First-principles data

* Sr2Cu in Pnnm: vdW-DF-C09 E_f 0.09 eV/atom
* FrZnI3 in P63/mmc: DFT-HSE06 E_f -1.11 eV/atom
* Ga5As2Sb3 in Imm2: DFT (LDA) E_f -0.20 eV/atom
* PtSn2Se6 in R-3: rVV10 E_f -0.35 eV/atom
* PtAu2In in I-4m2: DFT (LDA) E_f -0.21 eV/atom
* Ba2SrMg in F-43m: rev-vdW-DF2 E_f 0.03 eV/atom
* CdLaLuSiO6 in R3: r2SCAN+D4 E_f -3.02 eV/atom
* Ca2PF in Pmmn: PET-MAD-S 1.6 (machine-learned potential) E_f -2.40 eV/atom
* CuScSe2 in P4/mmm: DFT-HSE06 (remark: doubtful: it includes the strain energy of another functional's geometry) E_f -1.13 eV/atom
* GePb8C in R3m: vdW-DF3-opt2 E_f 0.67 eV/atom
* BeAg2GeTe3Se in P1: SCAN+rVV10 (remark: doubtful: it includes the strain energy of another functional's geometry) E_f -0.18 eV/atom
* HfPt2Ni in P4/mmm: GAM E_f -0.80 eV/atom
* Mg6PbO8 in Fm-3m: MACE-MPA-0 (machine-learned potential) E_f -2.37 eV/atom
* CsLiCl2 in P4/nmm: MACE-MPA-0 (machine-learned potential) E_f -2.00 eV/atom
* Hf4AgCu in P4/mmm: DFT-PBEsol E_f -0.14 eV/atom
* Cd2Pb3S2Te3 in R3m: DFT (LDA) E_f -0.29 eV/atom
* CsKHgSe2 in I-4m2: PET-OMat-S+D3(BJ) (machine-learned potential) E_f -0.73 eV/atom
* Ta2MoSi6 in C222: PET-OMAD-S (machine-learned potential) E_f -0.56 eV/atom
* K2H2SSe in Pm: SevenNet-l3i5 (machine-learned potential) E_f -0.73 eV/atom
* Ba2LaRuO6 in P-1: DFT-PBEsol (remark: not the ground state) E_f -2.46 eV/atom
* LiMg2NS in P4/mmm: WC E_f -1.04 eV/atom
* CaZnSn in F-43m: MS1 E_f -0.46 eV/atom
* BaSrMn2Sn2Sb2 in Amm2: vdW-DF-cx (remark: doubtful: it includes the strain energy of another functional's geometry) E_f -0.32 eV/atom
* Na2LiIrBr6 in P-3m1: DFT-HSE06 (remark: doubtful: it includes the strain energy of another functional's geometry) E_f -1.19 eV/atom